According to HSE06, triclinic copper silver aluminum telluride CuAgAl2Te4 (P1) (+3% equibiaxial strain in (001)) has a theoretical Eg of 0.7 eV.
According to SG4, orthorhombic Ag-Au-Pb-Sn compound AgAu4PbSn2 (Pmm2) has a theoretical Eg of 0.0 eV.
According to HSE06, hexagonal mercury selenide HgSe (P63/mmc) has a theoretical Eg of 0.0 eV. Experiment gives HgSe (F-43m) a band gap of 0.0 eV (zero-gap material).
According to PBEsol, orthorhombic Nb-V-Ni compound NbVNi4 (Pmmn) has a theoretical Eg of 0.0 eV.
According to HSE12s+SOC, orthorhombic Hf2Pd2SiGe3 (Amm2) has a theoretical Eg of 0.0 eV.
According to sX-LDA, trigonal CsRbTeSe (P3m1) has a theoretical Eg of 1.0 eV.
At the rSCAN level, cubic barium tungsten oxide Ba3WO6 (Fm-3m) (at 15 gigapascals) shows a theoretical Eg of 2.7 eV.
At the HSE06 level, tetragonal Cu3S2Se (P-4m2) shows a theoretical Eg of 0.0 eV.